First-principles data

Mo2Ta [I4/mmm] was studied in DFT-r2SCAN, where its DOS at the Fermi level (SOC included) equals 0.38 per eV per atom.

Within r²SCAN+rVV10, NpNa2I6 [R-3] is found to have a minimum Np–I interatomic distance of 3.01 Å and a minimum Na–I interatomic distance of 3.17 Å.

Within DFT-r2SCAN, MnP-type ZrTe [Pnma] is found to have a Drude plasma frequency of 1.97 eV, an RMS Fermi velocity of 3.10 ×10⁵ m/s, a ρλ of 42.3 ×10⁻¹⁶ Ω m², a minimum plasma energy ħω_p of 1.66 eV, a max. plasma freq. of 2.19 eV and a product of bulk resistivity and mean free path (ρ0λ) along the optimal axis of 33.2 ×10⁻¹⁶ Ω m².

Within r²SCAN+U, K8Co3O8 [C2/m] is found to have an electron density-of-states effective mass of 11 m₀, an effective density of states in the conduction band at 300 K of 9.1e+20 per cm³, an E(next same-spin CB) − E(lowest CB) of 0.24 eV, a spin splitting between the conduction band edges of 0.55 eV, an effective mass of holes of 27 m₀ and a valence-band density-of-states effective mass of 16 m₀.

Within DFT-r2SCAN, Ga7AgCa2 [P-4m2] is found to have a Drude plasma frequency of 4.77 eV, an RMS Fermi velocity of 8.75 ×10⁵ m/s, a ρλ of 19.8 ×10⁻¹⁶ Ω m², a minimum plasma energy ħω_p of 2.37 eV, a max. plasma freq. of 5.59 eV and a product of bulk resistivity and mean free path (ρ0λ) along the optimal axis of 14.7 ×10⁻¹⁶ Ω m².

Ga2Pd5LaCa [P4/mmm] was studied in DFT-r2SCAN, where its Drude plasma frequency equals 4.13 eV, its RMS Fermi velocity equals 6.22 ×10⁵ m/s, its ρλ equals 19.8 ×10⁻¹⁶ Ω m², its minimum plasma energy ħω_p equals 3.84 eV, its max. plasma freq. equals 4.26 eV and its product of bulk resistivity and mean free path (ρ0λ) along the optimal axis equals 18.1 ×10⁻¹⁶ Ω m².

Ba2W3O10 [C2/m] was studied in r²SCAN+U shifted to the HSE06 gap, where its calculated absorption edge offset above Eg equals 0.16 eV, its photon energy hν at the 10 per micron onset of direct absorption equals 3.04 eV, its α_dir(589 nm) equals 4.2 per μm and its ideal PCE at 0.5 μm absorber thickness (direct transitions only) equals 26.1 %.

In3RhLa [Pnma] was studied in DFT-r2SCAN, where its maximum ρλ over the transport axes equals 39.9 ×10⁻¹⁶ Ω m².

Within r²SCAN+rVV10, C15H17N3O [P-1] is found to have a mean atomic volume of 8.4 A^3/atom.

Y3MgAg2 [P4/mmm] was studied in DFT-r2SCAN, where its elastic tensor component C11 equals 87.0 GPa, its elastic tensor component C12 equals 47.9 GPa, its elastic tensor component C13 equals 46.8 GPa, its elastic tensor component C33 equals 62.2 GPa, its elastic tensor component C44 equals 35.5 GPa and its elastic tensor component C66 equals 35.3 GPa.

Within DFT-r2SCAN, Pt2RuSc3Ge3 [Amm2] is found to have a volume-normalized absorption cross section of a small nanosphere in water (400–700 nm) of 14 μm²/μm³ and a volume-normalized absorption cross section of a small nanosphere in water (700–1350 nm) of 5.8 μm²/μm³.

Within r²SCAN + spin-orbit coupling, Ba2ZnTe2F2 [P-4m2] is found to have a r2SCAN-calculated gap including spin-orbit effects of 1.73 eV.